| Crystal | Space group | Case | Functional | Remark | Result |
|---|---|---|---|---|---|
| Ca4LaY3Te7S | P1 | close pair | r2SCAN+SOC | - | density of states within about 0.4 eV of the Fermi energy 0.411 states/eV per atom |
| YNiAl3 | Pnma, orthorhombic | (001) slab, 5.3 Å thick film | HSE06 | - | calculated energy gap 0.00 eV |
| ordered Rb1.5K0.5AuSb | Pm, monoclinic | strontium substitutional on rubidium (Sr_Rb) (site 1 of 3), 1/12 substitution | PET-MAD-S 1.6 (machine-learned potential) | - | substitutional energy -0.44 eV |
| Co2PtNi8 | C2/m, monoclinic | (001) slab, 10.7 Å thick film | r²SCAN | - | surface energy γ 2.68 J/m^2 |
| Sc5AsTe5 | C2/m | neutral Te-on-Sc antisite (site 1 of 3), 33-atom cell, from the pure elements | SevenNet-l3i5 (machine-learned potential) | - | defect formation enthalpy ΔH_f 2.83 eV |
| Au3In4 | C2/m, monoclinic | neutral boron at an interstitial site (B_i), 28 atoms per supercell | r²SCAN | - | maximum host-atom displacement Δr_max 0.722 angstrom |
| Ti4CuGaN2 | P-6m2, hexagonal | - | BEEF-vdW | - | calculated energy gap 0.00 eV |
| HfTiSe2Te2 | P3m1 | As substituting for Te (site 1 of 4), 1 in 12 | r2SCAN+D3(BJ)-ATM | - | substitutional energy 0.66 eV |
| Y4SiSb2 | I-42d, tetragonal | lutetium substitutional on yttrium (Lu_Y), 1/16 substitution | HSE06 | - | substitutional energy 0.29 eV |
| ordered FeSi0.5Ge0.5 | P4/mmm, tetragonal | - | rMS-RPBEl | - | FeSi–FeGe mixing energy (Pm-3m endmembers as reference) 39.92 meV/atom |
| ordered Cd0.6Hg0.4S0.6Se0.4 | C2, monoclinic | (100) slab, 18.8 Å thick film | HSEsol | - | CBM depth below vacuum 5.13 eV |
| Ta4W2Mo3 | P-3m1, trigonal | (10-10) slab, 11.7 Å thick film | HSE06 | doubtful: it includes the strain energy of another functional's geometry | surface energy γ 3.50 J/m^2 |